Simulation summary

a collision-limit estimate on PBE0-D3(BJ) predicts that the gas-phase reaction AlBr → Al + Br (remark: not checked against measurements) has an upper-limit estimate of log10(k$_{∞}$ / s⁻¹) at T = 200 °C of -32.5, an upper-limit estimate of log10(k$_{∞}$ / s⁻¹) at T = 300 °C of -24.2 and an upper-limit estimate of log10(k$_{∞}$ / s⁻¹) at T = 400 °C of -18.4.